Computed values

TiSn2O6 in P42/mnm; HSE06; theoretical band gap: 3.54 eV
TiPdGe in F-43m; HSE06; theoretical band gap: 0.97 eV
ZrGeO3 in R-3; HSE06+D3; theoretical band gap: 2.89 eV
CuC5H6O4·H2O in P21/c; r2SCAN+U+rVV10; theoretical band gap: 1.81 eV
Na2SO4 in Cmcm; HSE06; theoretical band gap: 7.10 eV
CaAl9ZrO15(BO3) in P63/m; HSE06; theoretical band gap: 6.68 eV
CaYAlO4 in I4mm; r2SCAN; theoretical band gap: 4.09 eV
beta-Sr2SiO4 in P21/c; r2SCAN; theoretical band gap: 5.40 eV
ZnGaPS in R3m, start: r²SCAN; GW (G0W0 from r2SCAN); theoretical band gap: 3.03 eV
monoclinic zirconia; G0W0 with spin-orbit coupling; theoretical band gap: 5.57 eV; vs measured: band gap = 5.83 eV (monoclinic, direct)
MgGa2SiN4 in I-42m; HSE06; theoretical band gap: 4.18 eV
Cd5OS4 in I-4m2; GW (G0W0 from HSE06); theoretical band gap: 2.30 eV